DFT results

Y2InGa (space group P4/mmm) / TM (remark: doubtful: it includes the strain energy of another functional's geometry) / formation energy: -0.61 eV per atom
rhombohedral Mo$_3$TaC$_2$N$_2$ (space group R-3m) / PET-OMat-S (machine-learned potential) / bulk modulus B$_0$: 318 GPa
monoclinic Mg$_3$Cd$_2$Zn$_3$O$_8$ (space group Cm), at 6 GPa / r2SCAN meta-GGA / unit-cell parameter a: 22.13 Å / b-axis length: 3.271 Å / c lattice constant: 5.653 Å / density: 5.222 g/cm^3 / mean nearest-neighbor separation: 1.965 Å / shortest Zn–X distance (X in the first shell): 1.938 Å
trigonal Mn$_2$Pd$_3$Ge (space group P-3m1), at 6 GPa / HSE06 hybrid DFT / calculated energy gap: 0.00 eV
MoRu5Si4 (space group P4/mmm) / MS-B86bl / formation energy: -0.57 eV per atom
KRuO3 (space group R-3) / GGA-PBEsol / DOS within ~0.2 eV of E$_F$: 0.622 states/eV per atom
U3O8 (space group P-62m), started as Amm2 / HSE06 hybrid DFT / magnetic moment: 0.18 μB per atom
In3Al4As4Bi3 (space group R3m) / PET-OMat-S (machine-learned potential) / formation energy: -0.12 eV per atom
Pt2AgIn4 (space group R-3m) / r2SCAN meta-GGA / mean atomic volume: 22.0 Å³ per atom
tetragonal WCo$_2$Al$_3$ (space group P4/mmm) / GGA-PBEsol / bulk modulus B$_0$: 196 GPa
rhombohedral Bi$_3$S$_4$ (space group R-3m), (0001) plane strained biaxially by -1.6% / HSE06+D3(BJ) / mean atomic volume: 24.6 Å³ per atom
hexagonal Co$_3$Ni (space group P-6m2), at 8 GPa / CHGNet 0.3.0 (machine-learned potential) / mean atomic volume: 10.2 Å³ per atom
monoclinic BaSrLaTaO$_6$ (space group Cm), -3% uniaxial deformation along [001] / HSE06 hybrid DFT / mean atomic volume: 15.5 Å³ per atom
BaLiBi (space group P63/mmc) / PBEsol+D3 (remark: doubtful: it includes the strain energy of another functional's geometry) / formation energy: -0.89 eV per atom
tetragonal Cu$_2$HgTiS$_4$ (space group I-42m), +2.25% uniaxial deformation along [100] / WC / calculated lowest direct band-gap energy E$_{dir}$: 0.561 eV
CsAcSe2 (space group P63/mmc), on the lattice of CsAcTe2 / GGA-PBEsol / G$_{Hill}$: 9.52 GPa / Hill-averaged Young's modulus: 22.71 GPa / C11: 36.74 GPa / C12: 6.61 GPa / C13: 0.65 GPa